{"compound": "Ir on Mo's site in free-standing monolayer 2H-MoTe2", "method": "rev-vdW-DF2", "remark": "such values missed their lab check", "(0/−) thermodynamic transition level above the valence band edge [eV]": 1.23, "(0/−) thermodynamic transition level below the conduction band edge [eV]": -0.12, "CTL (0/-1) w.r.t. vacuum [eV]": -3.85}